DFT results

cubic La$_{4}$NiAg(111) surface (No. 216), non-spin-polarized | r2SCAN | surface energy 0.83 J/m²
monoclinic GdY$_{2}$Sc$_{3}$O$_{6}$(O$_{2}$)$_{3}$ (No. 8) | r2SCAN (remark: the magnetic order is undecided) | largest atomic moment 6.83 μB | magnetisation 0.38 T | lead of parallel spins over the best other order 0.0 meV per magnetic atom
orthorhombic La$_{5}$Bi$_{3}$O$_{12}$ (No. 19) | r2SCAN+U | volume 17.9 Å³ per atom
Ta5WCrC5 (Cmmm) | r2SCAN | formation energy -0.55 eV per atom